{"formula": "Al1 Pd5", "sg": "P4/mmm", "xc": "BEEF-vdW", "computed band-gap energy [eV]": 0.00}
{"formula": "InPbBi", "sg": "Cm", "xc": "GGA-PBEsol", "N(E) within ~0.2 eV of E_F [states/eV per atom]": 0.509}